Calculations on SnGeSi (C2/m, no. 12) ((001) plane strained biaxially by +1%, remaining dimensions unchanged) with PBEsol yield an average nearest-neighbour interatomic distance of 2.479 angstrom, a shortest Si nearest-neighbour distance of 2.365 angstrom and a longest Si–neighbour distance in the first coordination sphere of 2.601 angstrom.
Calculations on PtCrO2 (R-3m, no. 166) (same cell size and shape as PtCoO2) with PBEsol yield an average nearest-neighbour interatomic distance of 1.918 angstrom and a Cr-site bond length averaged over the 6 nearest neighbours of 1.907 angstrom.
With PBEsol, we obtain for Ca2HfZrO6 (Fm-3m, no. 225) (same cell size and shape as Sr2HfZrO6) an average nearest-neighbour interatomic distance of 2.222 angstrom and a Ca-site bond length averaged over the 12 nearest neighbours of 2.910 angstrom.
Calculations on Ag3In4 (I4/mmm, no. 139) (ε = +1.5% along [001], all other strain components zero) with r²SCAN yield an average nearest-neighbour interatomic distance of 3.022 angstrom, a shortest In nearest-neighbour distance of 2.975 angstrom and a longest In–neighbour distance in the first coordination sphere of 3.406 angstrom.
Calculations on GeSi3O8 (C2/m) (+2% biaxial strain in the (100) plane, other dimensions held) with PBEsol yield an average nearest-neighbour interatomic distance of 1.803 angstrom, a shortest O nearest-neighbour distance of 1.787 angstrom and a longest O–neighbour distance in the first coordination sphere of 1.925 angstrom.
Calculations on CoAg (P-6m2, no. 187) ((11-20) plane strained biaxially by -3%, remaining dimensions unchanged) with PBEsol yield an average nearest-neighbour interatomic distance of 2.605 angstrom, a shortest Co nearest-neighbour distance of 2.605 angstrom and a longest Co–neighbour distance in the first coordination sphere of 2.664 angstrom.
Calculations on FeCoPd2 (Fm-3m, no. 225) (same cell size and shape as FeCoMn2) with PBEsol yield an average nearest-neighbour interatomic distance of 2.415 angstrom and a Pd-site bond length averaged over the 8 nearest neighbours of 2.415 angstrom.
With PBEsol, we obtain for Sn4SSe3 (Pmmm) (on the lattice of Cd4SSe3) an average nearest-neighbour interatomic distance of 2.766 angstrom and a Sn-site bond length averaged over the 6 nearest neighbours of 2.786 angstrom.
With PBE, we obtain for Ta3Ge (Pm-3n, no. 223) (same cell size and shape as V3Ge) an average nearest-neighbour interatomic distance of 2.453 angstrom and a Ta-site bond length averaged over the 14 nearest neighbours of 2.768 angstrom.
With PBE+D3(BJ), we obtain for In3GaTe2Se2 (P3m1) (+1% uniaxial strain along [1-100], other dimensions held) an average nearest-neighbour interatomic distance of 2.681 angstrom, a shortest Ga nearest-neighbour distance of 2.609 angstrom and a longest Ga–neighbour distance in the first coordination sphere of 2.701 angstrom.
Calculations on Ni4Si3Ge (Pm, no. 6) ((010) plane strained biaxially by -3.6%, remaining dimensions unchanged) with PBEsol yield an average nearest-neighbour interatomic distance of 2.240 angstrom, a shortest Ge nearest-neighbour distance of 2.281 angstrom and a longest Ge–neighbour distance in the first coordination sphere of 2.652 angstrom.
Calculations on In3Ga2PAs4 (Imm2, no. 44) ([001]–[010] shear strain: +2.25%) with PBE yield an average nearest-neighbour interatomic distance of 2.559 angstrom, a shortest P nearest-neighbour distance of 2.463 angstrom and a longest P–neighbour distance in the first coordination sphere of 2.600 angstrom.
With PBEsol, we obtain for TiPt7Si5Ge3 (Pm, no. 6) (ε = +2.25% along [100], all other strain components zero) an average nearest-neighbour interatomic distance of 2.469 angstrom, a shortest Pt nearest-neighbour distance of 2.390 angstrom and a longest Pt–neighbour distance in the first coordination sphere of 3.118 angstrom.
Calculations on Hf4C3N (R-3m, no. 166) ((0001) plane strained biaxially by +1%, remaining dimensions unchanged) with PBE yield an average nearest-neighbour interatomic distance of 2.300 angstrom, a shortest C nearest-neighbour distance of 2.275 angstrom and a longest C–neighbour distance in the first coordination sphere of 2.369 angstrom.
With r²SCAN, we obtain for BaSrHf2O6 (P4/mmm, no. 123) ([110]–[001] shear strain: +1.5%) an average nearest-neighbour interatomic distance of 2.227 angstrom, a shortest Hf nearest-neighbour distance of 2.040 angstrom and a longest Hf–neighbour distance in the first coordination sphere of 2.095 angstrom.
With PBEsol, we obtain for InLiTe (Pnma, no. 62) (same cell size and shape as NaLiTe) an average nearest-neighbour interatomic distance of 2.892 angstrom and an In-site bond length averaged over the 16 nearest neighbours of 3.522 angstrom.
With PBE, we obtain for Mg2GeSiO6 (R3) (+1.5% shear strain between [11-20] and [0001]) an average nearest-neighbour interatomic distance of 1.865 angstrom, a shortest O nearest-neighbour distance of 1.786 angstrom and a longest O–neighbour distance in the first coordination sphere of 2.235 angstrom.
With PBEsol, we obtain for Sc3TiN4 (Pm-3m, no. 221) (ε = +3% along [111], all other strain components zero) an average nearest-neighbour interatomic distance of 2.218 angstrom, a shortest Sc nearest-neighbour distance of 2.218 angstrom and a longest Sc–neighbour distance in the first coordination sphere of 2.218 angstrom.
With PBEsol, we obtain for mullite-type Bi2Al4O9 ((001) plane strained biaxially by +2%, remaining dimensions unchanged) an average nearest-neighbour interatomic distance of 1.868 angstrom, a shortest Al nearest-neighbour distance of 1.755 angstrom and a longest Al–neighbour distance in the first coordination sphere of 1.981 angstrom.
With PBEsol, we obtain for Mn2Fe2CoNi3 (P4mm, no. 99) ((001) plane strained biaxially by +3%, remaining dimensions unchanged) an average nearest-neighbour interatomic distance of 2.478 angstrom, a shortest Fe nearest-neighbour distance of 2.506 angstrom and a longest Fe–neighbour distance in the first coordination sphere of 2.530 angstrom.
Calculations on LaLuAl2O6 (Imm2, no. 44) (same cell size and shape as LaScAl2O6) with PBE yield an average nearest-neighbour interatomic distance of 1.979 angstrom and a Lu-site bond length averaged over the 5 nearest neighbours of 2.265 angstrom.
Calculations on Hf2ZrSiO8 (R3m, no. 160) (same cell size and shape as Hf2ZrTiO8) with r²SCAN yield an average nearest-neighbour interatomic distance of 2.062 angstrom and a Si-site bond length averaged over the 8 nearest neighbours of 2.033 angstrom.
Calculations on Bi2FeAlO6 (R3, no. 146) ((0001) plane strained biaxially by +2%, remaining dimensions unchanged) with PBEsol (remark: not the ground state) yield an average nearest-neighbour interatomic distance of 2.010 angstrom, a shortest Bi nearest-neighbour distance of 2.279 angstrom and a longest Bi–neighbour distance in the first coordination sphere of 2.531 angstrom.
Calculations on Mg2PdZn (P4/mmm, no. 123) (ε = -3% along [110], all other strain components zero) with PBEsol yield an average nearest-neighbour interatomic distance of 2.690 angstrom, a shortest Zn nearest-neighbour distance of 2.757 angstrom and a longest Zn–neighbour distance in the first coordination sphere of 3.167 angstrom.
With PBEsol, we obtain for TaVN2 (P-6, no. 174) ([1-100]–[11-20] shear strain: +3.6%) an average nearest-neighbour interatomic distance of 1.968 angstrom, a shortest V nearest-neighbour distance of 1.890 angstrom and a longest V–neighbour distance in the first coordination sphere of 2.099 angstrom.
Calculations on Sn2TeS (P4/mmm, no. 123) (same cell size and shape as Pb2TeS) with PBEsol yield an average nearest-neighbour interatomic distance of 3.103 angstrom and a Sn-site bond length averaged over the 6 nearest neighbours of 3.104 angstrom.
With PBEsol, we obtain for a freestanding sheet of Sc2SeTe2 an average nearest-neighbour interatomic distance of 2.762 angstrom, a thickness between the outermost atoms of 6.640 angstrom, a lattice constant a of 3.999 angstrom and a Sc-site bond length averaged over the 6 nearest neighbours of 2.854 angstrom.
Calculations on PbSnSTe (R3m, no. 160) ((11-20) plane strained biaxially by +2.4%, remaining dimensions unchanged) with PBE yield an average nearest-neighbour interatomic distance of 2.988 angstrom, a shortest S nearest-neighbour distance of 2.907 angstrom and a longest S–neighbour distance in the first coordination sphere of 3.266 angstrom.
With PBEsol, we obtain for Hf4TiN5 (C2/m, no. 12) ([010]–[001] shear strain: +1.5%) an average nearest-neighbour interatomic distance of 2.192 angstrom, a shortest Hf nearest-neighbour distance of 2.184 angstrom and a longest Hf–neighbour distance in the first coordination sphere of 2.276 angstrom.
Calculations on alpha-Zn3P2 (P42/nmc, no. 137) ((001) plane strained biaxially by +1.6%, remaining dimensions unchanged) with PBE yield an average nearest-neighbour interatomic distance of 2.381 angstrom, a shortest Zn nearest-neighbour distance of 2.353 angstrom and a longest Zn–neighbour distance in the first coordination sphere of 2.666 angstrom.
With PBEsol, we obtain for Li2PbWO6 (P4/m, no. 83) (same cell size and shape as Li2GeWO6) an average nearest-neighbour interatomic distance of 1.931 angstrom and a Pb-site bond length averaged over the 6 nearest neighbours of 2.012 angstrom.
With rev-vdW-DF2, we obtain for CdPbO2 (P4mm, no. 99) (same cell size and shape as CdSnO2) an average nearest-neighbour interatomic distance of 2.218 angstrom and a Pb-site bond length averaged over the 4 nearest neighbours of 2.308 angstrom.